Crystal	System	Theory	Minimum Sb-O distance between adsorbate Sb and surface O [Å]	Shortest hydrogen bond donated by surface O-H groups, H···Br distance [Å]	Largest change in Br-Sb bond length on adsorption [Å]
SbBr₃/hydroxylated α-Al₂O₃(0001), bridging OH density 15.3 nm⁻²	molecular adsorption, coverage 0.73 nm⁻²	r2SCAN+rVV10	2.33	2.22	0.428